Computed values

[transition-state theory on RPBE//r²SCAN+rVV10] α-quartz SiO2(10-10) with 7.6 vicinal silanols per nm², etch step (*O)2SiF2 + HF(g) → (*O)SiF3 + *OH (HF breaking the Si-O back bond, with a neighbouring group of the surface as the proton's relay; once the site has reacted with 1 HF), 1.31 nm² cell (remark: r2SCAN+rVV10 missed its lab check on barriers): log10 of the reaction rate per free site in s⁻¹ from the gas phase at 1 Torr and 250 °C = -9.9, log10 of the reaction rate per free site in s⁻¹ from the gas phase at 1 Torr and 600 °C = -5.2, log₁₀ of the surface reaction rate constant k (s⁻¹) from the adsorbed state at 25 °C = -15.4, log₁₀ of the surface reaction rate constant k (s⁻¹) from the adsorbed state at 250 °C = -3.7, log₁₀ of the surface reaction rate constant k (s⁻¹) from the adsorbed state at 600 °C = 2.4